DFT (r2SCAN) predicts that a Ga atom (neighbours O at 1.88, 1.93, 2.04 and 2.19 Å; H at 1.71 Å; nearest metal Ga at 2.67 Å; 1.71 Å from the defect) at an O vacancy holding one H (charge 0; as H on metal; the missing O was bonded to 2 Ga and 1 Zn; nearest metals Ga at 1.8 Å, Zn at 2.0 Å, Ga at 2.2 Å, Ga at 2.6 Å and Ga at 2.8 Å) in amorphous gallium-zinc oxide (5:1 Ga:Zn) (remark: not checked against measurements; a learned potential made the glass; it may ionize in a larger cell; this method's Ga and In couplings were 30 to 70% too small in two measured radicals; the isotropic part lacks core polarization; this form is never the stable one in HSE06) has an isotropic ⁶⁹Ga hyperfine coupling of 399 MHz, a principal ⁶⁹Ga hyperfine value (smallest in size) of 377 MHz, a principal ⁶⁹Ga hyperfine value (middle in size) of 378 MHz and a principal ⁶⁹Ga hyperfine value (largest in size) of 443 MHz.

HSE06 on r²SCAN geometries gives a Ga atom (neighbours O at 1.82, 1.86, 1.87 and 1.94 Å; nearest metal Ga at 2.99 Å; 4.05 Å from the defect) at an O vacancy holding one H (charge 0; as H on metal; the missing O was bonded to 3 Ga; nearest metals Ga at 2.1 Å, Ga at 2.3 Å, Ga at 2.5 Å, Ga at 3.2 Å and In at 3.4 Å) in amorphous indium-gallium oxide (1:5 In:Ga) (remark: not checked against measurements; a learned potential made the glass; this method's Ga and In couplings were 30 to 70% too small in two measured radicals; the isotropic part lacks core polarization; this form is never the stable one in HSE06) an isotropic ⁶⁹Ga hyperfine coupling of 232 MHz, a principal ⁶⁹Ga hyperfine value (smallest in size) of 214 MHz, a principal ⁶⁹Ga hyperfine value (middle in size) of 217 MHz and a principal ⁶⁹Ga hyperfine value (largest in size) of 266 MHz.

HSE06 on r²SCAN geometries predicts that a Ga atom (neighbours O at 1.82, 1.83, 1.87 and 1.88 Å; nearest metal Ga at 2.99 Å; 4.13 Å from the defect) at an O vacancy with one H 3.0 Å away (charge 0; as H on metal; the missing O was bonded to 3 Ga; the metals nearest to the vacant site are Ga at 1.2 Å, Ga at 1.8 Å, Ga at 2.5 Å, Ga at 3.1 Å and Ga at 3.2 Å) in amorphous Ga2O3 (remark: not checked against measurements; a learned potential made the glass; this method's Ga and In couplings were 30 to 70% too small in two measured radicals; the isotropic part lacks core polarization; this form is never the stable one in HSE06) has an isotropic ⁶⁹Ga hyperfine coupling of 35.9 MHz, a principal ⁶⁹Ga hyperfine value (smallest in size) of 34.0 MHz, a principal ⁶⁹Ga hyperfine value (middle in size) of 34.8 MHz and a principal ⁶⁹Ga hyperfine value (largest in size) of 39.0 MHz.

DFT (r2SCAN) gives a Ga atom (neighbours O at 1.82, 1.82, 1.84 and 1.97 Å; nearest metal Zn at 3.06 Å; 5.07 Å from the defect) at an O vacancy holding one H (charge 0; as H on metal; the missing O was bonded to 2 Ga and 1 Zn; nearest metals Ga at 1.8 Å, Zn at 2.0 Å, Ga at 2.4 Å, Ga at 2.6 Å and Zn at 3.2 Å) in amorphous gallium-zinc oxide (2:1 Ga:Zn) (remark: not checked against measurements; a learned potential made the glass; it may ionize in a larger cell; this method's Ga and In couplings were 30 to 70% too small in two measured radicals; the isotropic part lacks core polarization; this form is never the stable one in HSE06) an isotropic ⁶⁹Ga hyperfine coupling of 127 MHz, a principal ⁶⁹Ga hyperfine value (smallest in size) of 124 MHz, a principal ⁶⁹Ga hyperfine value (middle in size) of 124 MHz and a principal ⁶⁹Ga hyperfine value (largest in size) of 133 MHz.

LAK on r²SCAN geometries gives the metal with the most spin at an O vacancy holding one H (charge 0; with one electron trapped on metals) in In-Ga-Zn oxide (amorphous, 1:1:2 metal atomic ratio) (remark: not checked against measurements; a learned potential made the glass; the isotropic part lacks core polarization; such forms are almost never the stable ones; some sites may ionize in a larger cell; most sites have a separate and much higher structure than the next lower charge's) an isotropic ⁶⁹Ga hyperfine coupling (mean over 7 sites where that is Ga) of 1929 MHz, an isotropic ⁶⁹Ga hyperfine coupling (lowest of 7 sites where that is Ga) of 813 MHz, an isotropic ⁶⁹Ga hyperfine coupling (highest of 7 sites where that is Ga) of 3771 MHz and a scatter (1σ) of the isotropic ⁶⁹Ga hyperfine coupling (over 7 sites where that is Ga) of 1245 MHz.